First-principles data

At the r2SCAN ΔSCF level, a Ga atom (neighbours O at 1.83, 1.86, 1.89 and 1.91 Å; nearest metal In at 3.10 Å; 3.9 Å from the defect) at an O vacancy (charge +2; the missing O was bonded to 2 In and 1 Ga; nearest metals Ga at 2.0 Å, In at 2.4 Å, Zn at 2.8 Å, Ga at 2.8 Å and In at 2.8 Å) in reduced-density amorphous InGaZnO4 (ρ = 4.75 g cm⁻³) (remark: not checked against measurements; a learned potential made the glass; includes a lasting rearrangement of the glass; without the cell's charged background, about 0.2 eV higher per unit of positive charge) shows a ΔEB(Ga 2p) with respect to the pristine-film Ga average of 0.21 eV.